| formula | symmetry | method | remark | result |
|---|---|---|---|---|
| cubic GaN(110) with an Y₃Ge₄(001) overlayer | - | r2SCAN+rVV10 with HSE06 band edges | this method failed a lab check: a barrier's change between two metals on one substrate | n-type Schottky barrier height 1.11 eV; p-type Schottky barrier height 1.89 eV |
| MnPt(001) on a CsCl(110) substrate, coincidence cell 2 | - | r2SCAN+rVV10 | - | d_min (film–substrate) 2.63 Å |
| interface between Zn(0001) and Sr-terminated SrHfO₃(101) | - | r2SCAN+rVV10 | this method failed a lab check: a work of adhesion's change between two substrates | reversible work per unit area to separate the interface into two free surfaces 0.940 J m⁻²; work of adhesion Wad (at most 2γ_metal) 0.939 J m⁻²; equilibrium contact angle 51.2 ° |
| film of Ti₅Si₃ on AlP(001) | - | r2SCAN with HSE06 band edges | this method failed a lab check: a barrier's change between two contacts on one III–V crystal; this method failed a lab check: a barrier's change between two nitrides or other such compounds on Si or Ge | n-type Schottky barrier height 0.550 eV; p-type Schottky barrier height 1.71 eV |
| IrGe(101) on a BeO(101̄0) substrate | - | r2SCAN+rVV10 | this method failed a lab check: work of separation | work per unit area to separate the interface into two free surfaces 0.662 J m⁻² |
| ZnTe(110) grown on MgO(100), coincidence cell 2 | - | r2SCAN+rVV10 with HSE06 band edges | - | barrier height for holes going from ZnTe to MgO 1.15 eV; barrier height for electrons going from MgO to ZnTe -3.51 eV |
| Y4CoSe3 | P2/c | r²SCAN | - | bulk modulus B 69 GPa |
| LaSe(100) on a CdZnTe₂(100) [zincblende (110)] substrate | - | r2SCAN+rVV10 | - | d_min (film–substrate) 3.06 Å; potential step due to the interface dipole -1.79 eV |
| SnS(100) grown on orthorhombic perovskite BaTiO₃(010) | - | r2SCAN+rVV10 with HSE06 band edges | - | barrier height for holes going from SnS to BaTiO₃ 2.87 eV; barrier height for electrons going from BaTiO₃ to SnS 0.580 eV |
| Sn(101) on an Ag(111) substrate | - | r2SCAN+rVV10 | - | work per unit area to separate the interface into two free surfaces 1.54 J m⁻²; d_min (film–substrate) 2.72 Å; CPD -0.267 eV |
| AlSb/InAs₁₋ₓSbₓ (x = 0.3125) heterojunction on a (001) AlSb substrate | - | HSE06 + spin-orbit coupling | a layer has next to no gap | barrier height for electrons going from AlSb to InAs₀.₆₈₇₅Sb₀.₃₁₂₅ -1.38 eV; barrier height for holes going from AlSb to InAs₀.₆₈₇₅Sb₀.₃₁₂₅ -0.160 eV; computed band gap of AlSb 1.54 eV |
| KMnF₃(111) grown on WSe₂(0001) | - | r2SCAN+rVV10 with HSE06 band edges | - | barrier height for holes going from KMnF₃ to WSe₂ -1.52 eV; barrier height for electrons going from WSe₂ to KMnF₃ 2.14 eV |
| dolomite-type barium titanium borate | R3̄ | r²SCAN | - | mass per unit volume 4.18 g/cm3; E_hull (compound itself excluded from the hull) -13 meV/atom; energy of cohesion 6.64 eV/atom |
| hexagonal La(0001) on a TaO₂(100) substrate | - | r2SCAN+rVV10 | - | work per unit area to separate the interface into two free surfaces 2.08 J m⁻²; d_min (film–substrate) 2.35 Å; CPD -1.22 eV |
| TmTl(110) on a Cu(110) substrate, coincidence cell 4 | - | r2SCAN+rVV10 | - | work per unit area to separate the interface into two free surfaces 3.02 J m⁻²; d_min (film–substrate) 2.72 Å; CPD -0.546 eV |
| PtSi(011) on a Ta₃N₅(001) substrate | - | r2SCAN+rVV10 | this method failed a lab check: work of separation | work per unit area to separate the interface into two free surfaces 2.12 J m⁻² |
| film of Lu on InGaAs₂(110) | - | r²SCAN | - | γ_int -3.70 J m⁻² |
| PtSc/a-SiO₂ | - | r²SCAN | a learned potential made the glass | effective work function 3.64 eV; separated-electrode WF 3.11 eV; unrelaxed work of separation 1.75 J m⁻² |
| Ca(OH)₂/PtTeSe van der Waals heterostructure | - | r2SCAN+rVV10 with HSE06 band edges | this method failed a lab check: barrier for holes | barrier height for holes going from PtTeSe to Ca(OH)₂ 0.602 eV |
| bismuth copper oxytelluride | P4/nmm | r²SCAN | - | mass per unit volume 8.84 g/cm3; E_hull (compound itself excluded from the hull) 24 meV/atom; energy of cohesion 3.42 eV/atom |
| film of GdSi on GaAs(110) | - | r2SCAN with HSE06 band edges | this method failed a lab check: a barrier's change between two contacts on one III–V crystal; this method failed a lab check: a barrier's change between two nitrides or other such compounds on Si or Ge; 4f levels left out | n-type Schottky barrier height 0.326 eV; p-type Schottky barrier height 0.899 eV |
| interface between Nb(110) and BaF₂(111) | - | r2SCAN+rVV10 | - | interfacial distance 2.30 Å |
| Cu(110) on a cubic CdS(110) substrate | - | r2SCAN+rVV10 | - | d_min (film–substrate) 2.23 Å; potential step due to the interface dipole -0.336 eV |
| rhombohedral BaTiO₃(112̄0) on a BaSnO₃(110) substrate | - | r2SCAN+rVV10 | - | work per unit area to separate the interface into two free surfaces 3.03 J m⁻²; d_min (film–substrate) 2.04 Å; potential step due to the interface dipole -0.451 eV |
| NbAs₂(001) on a ZrIr₃(110) substrate | - | r2SCAN+rVV10 | - | work per unit area to separate the interface into two free surfaces 4.50 J m⁻²; d_min (film–substrate) 2.39 Å; CPD -0.752 eV |
| InN(0001)A on a KPrS₂(0001) substrate | - | r2SCAN+rVV10 | - | work per unit area to separate the interface into two free surfaces 0.999 J m⁻²; d_min (film–substrate) 2.63 Å; potential step due to the interface dipole 2.34 eV |
| GaAs(100) on a LiF(100) substrate | - | r2SCAN+rVV10 | - | work per unit area to separate the interface into two free surfaces 0.342 J m⁻²; d_min (film–substrate) 2.27 Å; potential step due to the interface dipole 1.33 eV |
| Fm-3m Al(110) on P-421m BaS3(101) | - | r2SCAN+rVV10 | - | d_min (film–substrate) 2.24 Å; potential step due to the interface dipole 0.225 eV |
| C2221 Y3TaO7(100) on Pnma YAlO3(100) | - | r2SCAN+rVV10 | - | work per unit area to separate the interface into two free surfaces 1.81 J m⁻²; d_min (film–substrate) 1.91 Å; potential step due to the interface dipole -1.88 eV |
| PaN(100) on a Cu(110) substrate, coincidence cell 4 | - | r2SCAN+rVV10 | - | work per unit area to separate the interface into two free surfaces 2.47 J m⁻²; d_min (film–substrate) 2.14 Å; CPD -1.74 eV |
| beta-gadolinium molybdate | P4̄2₁m | r²SCAN | the magnetic order is undecided | maximum atomic magnetic moment μ_max 6.86 Bohr magnetons; magnetisation μ0M 0.00 T; energy of the lowest non-ferromagnetic order relative to the ferromagnetic state 0.0 meV per magnetic atom |
| PbZrO₃(001) grown on ThOSe(001) | - | r2SCAN+rVV10 with HSE06 band edges | - | barrier height for holes going from PbZrO₃ to ThOSe -0.995 eV; barrier height for electrons going from ThOSe to PbZrO₃ 1.23 eV |